At the HSE06 on r2SCAN geometries level, an O atom (bonded to 1 In and 2 Ga; 3.34 Å from the defect) at an O vacancy (charge 0; the missing O was bonded to 2 In and 2 Ga; nearest metals Ga at 1.8 Å, In at 1.8 Å, Ga at 2.2 Å, In at 2.8 Å and Ga at 3.5 Å) in amorphous In-Ga oxide (In:Ga = 1:2) (remark: such values missed their lab check; a learned potential made the glass; includes a lasting rearrangement of the glass) shows a C_Q(¹⁷O) of 4.88 MHz.
At the ωB97M-V//ωB97X-D3(BJ) level, the gas-phase dissociative electron attachment e⁻ + In(NMe2)2 → In(NMe2)⁻ + NMe2 (remark: not checked against measurements) shows a thermodynamic threshold energy at 0 K of 0.47 eV.
According to DFT-PBEsol, substitutional Cl on Ru sites at the RuAl(110)/TaN(0001) interface (WC-type TaN, Ta-terminated) (A = 1.51 nm² per solute, coincidence lattice of 6:10 surface meshes, azimuthal rotation 24.7°, TaN strained by 1.6% and -0.5%) (remark: the same calculation in r2SCAN missed its lab check; an idealized interface, with no sites tried inside the TaN; the conductor would break within itself first) has a Rice-Wang change in work of separation per solute atom, solute on the TaN fracture surface (negative if embrittling) of -4.88 eV.
According to transition-state theory on r2SCAN+rVV10 (no better than guessing on published processes), the initial uptake of MoCl5 after the inhibitor acetic acid (100 Pa; a full layer wherever it stays) on bare W(110) versus amorphous Si3N4 with 4.3 NH2 and 4.3 NH per nm² (precursor at 10 Pa) (remark: this method missed its lab check on sticking probabilities; first steps on ideal surfaces, not a film's selectivity; one patch of a glass that a learned potential made; the limits are for a further step that takes 1 s or no time; the slab has a lower form; this approach missed its lab check on selectivity; uptake on Si3N4 is rough; uptake on W(110) may be too low) has a log10 uptake-rate ratio, W(110) over Si3N4, at 250 °C (lower bound) of -14.7 and an upper bound on log10 of the uptake-rate ratio, W(110) to Si3N4, at 250 °C of 2.2.
At the r2SCAN molecular dynamics level, one impact of a neutral 25 eV Ar atom on clean monoclinic HfO2(-111) surface (incident along the normal, aimed at a point 0.1 Å from the middle of the widest gap between the top atoms, on a line that passes 0.30 Å from O 2.0 Å below the top and 1.78 Å from Hf 1.5 Å below the top, slab at 0 K, depths below the host's highest atom, negative above it) (remark: one trajectory, not a mean) shows a potential energy gain after 35.3 fs of 15.48 eV, a potential energy gain after 55.5 fs of 12.74 eV, a potential energy gain after 68 fs of 11.82 eV, a potential energy gain after 80.2 fs of 12.63 eV, a potential energy gain after 102.2 fs of 11.97 eV and a potential energy gain after 113 fs of 11.74 eV.
At the DFT-HSE06 level, interstitial chlorine in amorphous indium gallium oxide (In:Ga = 1:1) (mean across sites, EF at CBM, reservoir ½Cl2) (remark: a learned potential made the glass; not checked against measurements) shows a formation energy in charge state -1 of -0.34 eV.
According to rev-vdW-DF2, the reaction Al(CH3)3* → Al(CH3)2* + CH3* on Mo(321) (remark: this method puts whole depositions too far uphill) has a reaction energy relative to isolated adsorbed species, without coadsorbate interactions of -0.74 eV.
At the DFT-r2SCAN level, Zr2PdSb3 (space group P-4m2) (structure optimized with r2SCAN) shows a ballistic conductance per unit area across the (001) plane of 0.157 ×10¹⁵ S/m², a ballistic conductance per unit area across the (100) plane of 0.485 ×10¹⁵ S/m², a ballistic conductance per unit area across the (110) plane of 0.419 ×10¹⁵ S/m², a ballistic conductance per unit area across the (101) plane of 0.447 ×10¹⁵ S/m² and a ballistic conductance per unit area across the (111) plane of 0.404 ×10¹⁵ S/m².
At the DFT-r2SCAN level, a vacancy of O next to a vacancy of Y in cubic Y2O3 (space group Ia-3) (charge -1, on the Y site with 6 O at 2.25 to 2.33 Å, atom: O with 3 Y at 2.12 to 2.21 Å, 2.6 Å from the defect) shows a net Bader charge on O in the ground state of -1.42 e and a shift in the QTAIM atomic charge of O from its value in the defect-free crystal of 0.05 e.
According to B2GP-PLYP-D3(BJ)//ωB97X-D3(BJ), the dissociative (e,2e) ionization of gas-phase Ba(OH)2 to OH⁺ and neutral Ba(OH) (remark: not checked against measurements) has a thermodynamic threshold energy at 0 K of 17.37 eV.
At the ωB97M-V//ωB97X-D3(BJ) level, TeH(SiH3)⁺ → TeH⁺ + SiH3 (gas phase) (remark: not checked against measurements) shows a dissociation energy at 0 K of 3.21 eV.
According to harmonic transition-state theory on r2SCAN+rVV10//rev-vdW-DF2, AlH(CH2CHCH2)(ads) → Al(CH2CHCH2)(ads) + H(ads) on IrAl(110) with mixed Al/Ir termination (remark: the same calculation in rev-vdW-DF2 missed its lab check on barriers) has a log10(k1/s⁻¹), forward step, T = 200 °C of 11.5, a log10(k1/s⁻¹), forward step, T = 300 °C of 11.8, a log10(k1/s⁻¹), forward step, T = 400 °C of 12.0 and a lg(k_rev/s⁻¹) at 300 °C, site-normalised, unit coverages of 10.2.